{"formula": "monoclinic VLi4CO6", "sg": "C2", "xc": "r2SCAN", "⟨d⟩ from the V site to its 3 NNs [Å]": 1.764}
{"formula": "Ta5VN3", "sg": "Cm", "xc": "r2SCAN", "⟨d⟩ from the V site to its 3 NNs [Å]": 2.073}